First-principles data

According to DD-r²SCANH, Cs1 Li1 S1 [P4/nmm] has a calculated minimum vertical band gap of 4.434 eV. According to N12, Pb4CdSnSe6 [P-3m1] has a calculated minimum vertical band gap of 0.275 eV. According to PBEsol+DMFT, Ag1 Nb1 Ti1 W1 [Pmmm] has a calculated bandgap of 0.00 eV. According to r²SCAN-L, Rh2 W1 [Cmcm] has an average DOS within approximately ±0.2 eV of the Fermi level of 0.829 states/eV per atom. At the LDA level, Al4 As1 Bi3 [Pmm2] shows a V/N of 28.6 A^3/atom. According to GGA-PBEsol, Ge3N4 [I-43d] has a ΔEf of -0.11 eV/atom. Experimentally, Ge3N4 (phase not stated) has a formation enthalpy of -65.3 kJ/mol, or -0.0967 eV/atom (298 K). At the BEEF-vdW level, AgGaSeTe [I212121] shows a V/N of 29.4 A^3/atom. At the GGA-PBEsol level, Cs4BeBi2 [R-3m] (remark: without LO-TO splitting) shows a top zone-centre optical mode of 650 1/cm. At the r²SCAN level, MgScZnSn [F-43m] shows an average DOS within approximately ±0.2 eV of the Fermi level of 0.667 states/eV per atom, an average band velocity magnitude at EF of 5.639 10⁵ m/s, a ħω_p (directional average) of 5.839 eV and a (ρλ)_avg over directions of 10.00 10⁻¹⁶ Ω m². According to r²SCAN, Co1 Hf5 [P4/mmm] (remark: without LO-TO splitting) has a top zone-centre optical mode of 164 1/cm. At the HSE level, Sr4N2HBr [R-3m] shows a calculated bandgap of 2.89 eV. According to PET-OMat-S (machine-learned potential), C1 K2 N2 [C2/m] has a V/N of 18.8 A^3/atom. According to rVV10, Cl6 Mo1 [P3̄1m] has a V/N of 24.6 A^3/atom. According to GGA-PBEsol, Ge1 In2 Mg1 O6 [R3̄] has a c13 of 58.25 GPa, a c33 of 214.1 GPa, a c44 of 69.09 GPa, a ν_VRH of 0.253, a polycrystalline longitudinal elastic wave velocity vl of 6.196 km s⁻¹ and a polycrystalline shear wave velocity of 3.563 km s⁻¹. According to GW (G0W0 from r²SCAN), Mg2Cd5STe6 [R3m] (+2.4% biaxial strain in the (0001) plane) has a calculated minimum vertical band gap of 1.334 eV. According to r²SCAN+SOC, C1 Ge1 Si6 [R3m] (uniaxially strained by +2.4% along [11̄00], zero transverse strain) has an average DOS within approximately ±0.2 eV of the Fermi level of 0.037 states/eV per atom.